DFT results

When In4PSb2As in Pm is calculated with PET-OMat-S (machine-learned potential), the energy of formation is -0.2 eV/atom. We ran PBEsol on CdMgZn2S2Se2 in P2 and found that its hole mass (harmonic mean over directions) is 0.350 m_e, its shear modulus (Hill average) is 22.10 GPa, its Young's modulus (Hill average) is 59.28 GPa, its highest zone-centre vibration of the computed cell is 338.6 cm⁻¹, its energy of mixing from CdZn3S2Se2 and CdMg3S2Se2 in the Cmm2 structure is 5.419 meV/atom and its Poisson's ratio (Hill average) is 0.342. When ordered Hf0.5Zr0.5Cl4 in P2 is calculated with LDA (remark: doubtful: it includes the strain energy of another functional's geometry), the energy of mixing from HfCl4 and ZrCl4 in the P2/c structure is -0.136 meV/atom. When a (010) slab of ordered Sn0.5Ge0.5N in Ima2 (11.5 Å film) is calculated with HSE06@PBE, the computed band gap is 1.2 eV. When a 2D sheet of Zr2Sn2S4Te3Se is calculated with HSE03 (remark: doubtful: this k-mesh is coarse for a metal), the work function is 5.1 eV. We ran PBE0@PBE on the (100) surface of Cs3BrI2 in Cmmm (9.4 Å film) and found that its computed band gap is 4.9 eV. We ran PBE+D3 on Pb substituting for Ga (site 3 of 5) in Ga5AlN6 in Cm (1 in 15) (remark: doubtful) and found that its net spin moment of the cell is 0.926 μB and its largest spin moment on one atom is 0.123 μB. We ran PBEsol on the (10-11) surface of rhombohedral Al4C3 in R-3m (8.7 Å film) (remark: doubtful: it includes the strain energy of another functional's geometry) and found that its surface energy is 1.7 J/m2. We ran PBE on YSc4AlInN7 in Cm (remark: doubtful: it includes the strain energy of another functional's geometry) and found that its energy of formation is -1.4 eV/atom. When a (11-20) slab of ScZnAlO4 in R3m (6.5 Å film) is calculated with PBEsol, the ionization energy is 5.4 eV. When a neutral Sn-on-S antisite defect in α-SnS (32-atom cell) is calculated with LDA, the computed gap between filled and empty levels is 0.000 eV. When MgSn2Pb2Se3Te2 in Cm is calculated with SevenNet-0 (machine-learned potential), the energy of formation is -0.6 eV/atom.